crystal  symmetry  theory  bulk modulus K [GPa]
Ag2ZnSnS4  I-42m  r2SCAN+rVV10  65
P4O7Se  P-1, No. 2  r2SCAN+D4  11
MnPdGe  P-62m  DFT (r2SCAN)  119
VPt4  Cmmm, No. 65  DFT (r2SCAN)  254
Li2Cr4Si4O13  P-1  r2SCAN+U  82
LaFeSi  P4/nmm, No. 129  DFT (r2SCAN)  63
TaNb3Ni2  Fmm2, No. 42  DFT (r2SCAN)  210
TaNb2C2  R-3m, No. 166  DFT (r2SCAN)  264
TiNiSi-type MnNiGe  -  DFT (r2SCAN)  119
SrYRh4  F-43m, No. 216  DFT (r2SCAN)  142
Mo2CoB2  Immm, No. 71  DFT (r2SCAN)  327
Na2LiMg(CO3)(PO4)  P21/m, No. 11  r2SCAN+U  67
inverse spinel Mg2SnO4  Imma, No. 74  DFT (r2SCAN)  147
Y3GaN  Pm-3m, No. 221  DFT (r2SCAN)  95
Heusler Co2NbAl  Fm-3m  DFT (r2SCAN)  201
MgZnS2  P-4m2, No. 115  r2SCAN+rVV10  70
Mn2FeGa3  Cmce, No. 64  DFT (r2SCAN)  113
Ni2GaO4  Fd-3m, No. 227  DFT (r2SCAN)  214
Nd2Al3Si  Pmm2, No. 25  DFT (r2SCAN)  76
ThCo2H6  P6/mmm, No. 191  DFT (r2SCAN)  131
Co2Al5  P63/mmc, No. 194  DFT (r2SCAN)  146
Fe15GaGe4  P4/mmm  DFT (r2SCAN)  166
TeF4  P212121, No. 19  r2SCAN+rVV10  20
In4AsP3  Amm2, No. 38  r2SCAN+rVV10  68
LaAuSn2  P4/nmm, No. 129  DFT (r2SCAN)  60
Fe3Al3Sn2  P-1, No. 2  DFT (r2SCAN)  94
Sr2Pb3O8  C2/m  DFT (r2SCAN)  94
LuBi3O6  R-3, No. 148  DFT (r2SCAN)  60
SiNCl  Pca21, No. 29  DFT (r2SCAN)  30
Rb2As3  Fmmm, No. 69  DFT (r2SCAN)  15
ThNiSn  F-43m, No. 216  r2SCAN+rVV10  109
LiCaP  Pnma, No. 62  DFT (r2SCAN)  51